Simulation summary

We ran ωB97M-V//ωB97X-D3(BJ) on gaseous TeCl2 (name: tellurium dichloride) and found that its Te 5p share of the orbital emptied by vertical ionization is 78 %, its Cl 3p share of the orbital emptied by vertical ionization is 22 % and its root-mean-square radius of the orbital emptied by vertical ionization is 1.8 Å.